DFT results

Formula & Symmetry & System & Method & Remark & Result & experiment \\
\hline
Hf2ZrS2Se4 & Cm & As substituting for Se (site 4 of 4), 1 in 12 & PBE+D3(BJ) & - & ΔE_sub 2.08 eV & - \\
NbTa & P4/nmm & - & SCAN & doubtful: it includes the strain energy of another functional's geometry & heat of formation 0.01 eV/atom & - \\
Al4ZnPd & I422 & (100) surface plane, 6.2-Å-thick slab & WC & doubtful: it includes the strain energy of another functional's geometry & surface formation energy 1.33 J m⁻² & - \\
Ni2PtFe & Pmmm & (110) surface plane, 6.3-Å-thick slab & r2SCAN meta-GGA & - & average DOS within approximately ±0.2 eV of the Fermi level 0.785 states/eV per atom; DOS spin polarization near E_F -64.50 %; maximum local spin moment 3.238 Bohr magnetons & - \\
Al3Ga4As7 & R3m & - & HSE06 hybrid DFT & - & calculated largest spacing between adjacent energy levels near the Fermi level 1.725 eV; calculated HOMO-LUMO gap 1.725 eV & - \\
CdMgCl4 & P2/c & - & PBE+D3(BJ) & - & calculated direct gap E_g,dir 4.012 eV & - \\
LaI3 & R-3 & - & rev-vdW-DF2 & doubtful: it includes the strain energy of another functional's geometry & heat of formation -1.82 eV/atom & LaI3 (Cmcm): formation enthalpy = -657.3 kJ/mol (298 K) \\
laitakarite (Bi4Se3) & R-3m & neutral Se vacancy (3-fold site), biaxially strained by +0.8% in the (0001) plane, supercell of 28 atoms, bismuth-rich & PBE+D4 & doubtful: it includes the strain energy of another functional's geometry & energy of formation 1.40 eV & - \\
ZnCd2S3 & Imm2 & neutral Cd vacancy, supercell of 30 atoms & DFT (PBEsol) & doubtful: the moment doesn't fit the electron count, so bands are partly filled on this k-mesh & total spin moment per cell 1.068 Bohr magnetons; maximum local spin moment 0.141 Bohr magnetons & - \\
SnSb2Te4 & R-3m & free-standing 2D crystal, 1 layer thick & optB88-vdW & - & cleavage energy E_cl 0.38 J m⁻² & - \\
Cd3Pd & Pm-3m & (111) surface plane, 9.6-Å-thick slab & vdW-DF-cx & doubtful & average DOS within approximately ±0.2 eV of the Fermi level 0.503 states/eV per atom & - \\
AlGaInN3 & P3m1 & (11-20) surface plane, 6.6-Å-thick slab & PET-OMat-S (machine-learned potential) & - & surface formation energy 1.44 J m⁻² & - \\
IrLaP & I4_1md & Se substituting for P, substitution level 1/10 & DFT (PBEsol) & - & lattice constant a 4.123 angstrom; c 14.29 angstrom; ⟨d_NN⟩ (dopant site, 3-fold coordination) 2.556 angstrom; volumetric strain based on volume per atom 0.809 % & - \\
Ni2LaGe2 & I4/mmm & (100) surface plane, 8.3-Å-thick slab & r2SCAN meta-GGA & - & workfunction 3.96 eV & - \\
CuAu-type BiNa & - & Zr substituting for Na, substitution level 1/16 & DFT (PBE) & doubtful & ΔE_sub 0.18 eV & - \\
epsilon-dititanium nitride & P4_2/mnm & (001) surface plane, 7.6-Å-thick slab & RPBE & - & average DOS within approximately ±0.2 eV of the Fermi level 0.934 states/eV per atom & - \\